Q: What does derived from Eliashberg theory (on r2SCAN's linear response, with PBEsol's spin-orbit correction) give for OsNb8 in I4/mmm, tetragonal?
A: The thermodynamic critical field Hc at 0 K is 45 mT.